Task: estimate the LC-ωPBE-D3(BJ)/SMD//B3LYP-D4 result for the aqueous reaction with reactants HF and Ge(OH)(OGeH<sub>3</sub>)<sub>3</sub> and products GeH<sub>3</sub>(OH) and GeF(OH)(OGeH<sub>3</sub>)<sub>2</sub> (undissociated molecules at 1 mol/L in pure water, no explicit solvent) (remark: checked against only a few measurements; the continuum hydrates HF too weakly).
Answer: Gibbs energy of reaction at 25 °C -23.2 kJ/mol

Task: estimate the RPBE result for Re diffusion in bulk Rh (remark: the same calculation in r2SCAN missed its lab check; not relaxed in its magnetic state).
Answer: energy of the pair of substitutional Re and a vacancy on Rh sites above the most stable state of Re there 1.65 eV

Task: estimate the LAK on r2SCAN geometries result for an O atom (bonded to 2 In and 1 Ga at 1.86 to 2.07 Å) in a-In-Ga-O (cation ratio In:Ga = 2:1) (defect-free, quenched sample 3) (remark: such values missed their lab check; a learned potential made the glass).
Answer: quadrupole coupling C_Q of ¹⁷O 4.92 MHz

Q: What does r2SCAN meta-GGA give for an O atom (bonded to 4 Zn; to 5 Zn without the defect; 3.06 Å from the defect) at interstitial H (charge -1; as a hydroxyl; nearest metals Zn at 2.5 Å, Zn at 2.6 Å, Zn at 2.7 Å, Zn at 2.8 Å and Zn at 2.9 Å) in a-Ga-Zn-O (cation ratio Ga:Zn = 1:5) (remark: not checked against measurements; a learned potential made the glass; metals trap two of the electrons, and in HSE06 such forms are almost never as stable as charge +1; includes a lasting rearrangement of the glass; without the cell's charged background, about 0.2 eV higher per unit of positive charge; with the core hole its sign may differ)?
A: The initial-state O 1s binding-energy shift (relative to its element's mean in the defect-free film) is 0.33 eV and the initial-state O 1s binding-energy shift (relative to the same atom without the defect) is 0.15 eV.

Task: estimate the RPBE//r2SCAN+rVV10 result for F adsorbed on clean ZrN(100), coverage 19.1 nm⁻² (0.84 nm² cell) (remark: a rebuilt layer, which a real surface needn't reach; the slab may be too thin).
Answer: work function 6.38 eV and change in work function from the unmodified surface 4.25 eV

Task: estimate the ωB97M-V/SMD//B3LYP-D4 result for the second transition state in the aqueous cleavage of the In-O bond of In(OH)2(H2O)-OIn(OH)2(H2O) (a cluster model of In2O3) by NH2OH (by its O) (3 further explicit waters, etchant at 1 mol/L, a path on which the metal first binds the new group; at this point: In-O forms and In-N breaks).
Answer: In-O Wiberg bond order (bond to the leaving group) 0.39, intrinsic atomic orbital charge on the central In 1.57 e, intrinsic atomic orbital charge on the leaving O -0.90 e and In-O Wiberg bond order (forming bond) 0.21

Q: What does BEEF-vdW on rescaled rev-vdW-DF2 geometries give for an interstitial O atom just below the stepped (211) surface of iridium (the most weakly bound atom of an adsorbed layer of 15.1 O atoms/nm² (11 per cell), with the others left on the surface, most stable site up to 2.15 Å deep) (remark: the same calculation in rev-vdW-DF2 missed its lab check on pure metals)?
A: The energy relative to O on the surface is -0.12 eV.

Q: What does r2SCAN meta-GGA give for SiC (space group F-43m) (in compression along [110], other stresses relaxed)?
A: The stiffness of the softest long-wavelength acoustic wave (at 12% compressive strain) is 24.4 GPa.